Simulation summary

With r²SCAN, we obtain for a neutral Sb-on-Ga antisite (site 5 of 8) in Ga8PAs4Sb3 in Cm (32-atom cell, from the pure elements) an energy of formation of 2.16 eV. Calculations on a neutral fluorine vacancy (next to 2 Y) in orthorhombic Y2LiNaF8 in Cmcm, No. 63 (24-site supercell, all Δμ = 0 relative to the elemental phases) with TM (remark: doubtful: it includes the strain energy of another functional's geometry) yield an energy of formation of 6.70 eV. With SevenNet-l3i5 (machine-learned potential), we obtain for a neutral scandium vacancy (next to 2 Pt) in orthorhombic In4PtIrSc2 in Amm2, No. 38 (24-site supercell, all Δμ = 0 relative to the elemental phases) an energy of formation of 1.96 eV. With SCAN+rVV10, we obtain for a neutral manganese vacancy in rhombohedral AlFeMnMoV in R3m, No. 160 (35-site supercell, all Δμ = 0 relative to the elemental phases) (remark: doubtful: it includes the strain energy of another functional's geometry) an energy of formation of 2.09 eV.